{"formula": "ReNbS2Te2", "case": "2D slab, biaxial in-plane strain ε = +2.4%", "xc": "DFT (PBEsol)", "remark": "doubtful", "ionization potential [eV]": 4.35}
{"formula": "BiSb3Te6", "case": "2D slab", "xc": "LAK", "ionization potential [eV]": 5.12}
{"formula": "Bi2Te2Se", "case": "sheet, -0.75% biaxial strain in its plane", "xc": "PBE+D3", "ionization potential [eV]": 5.26}
{"formula": "InSe (indium monoselenide)", "case": "2D slab", "xc": "PBE+D4", "ionization potential [eV]": 6.00}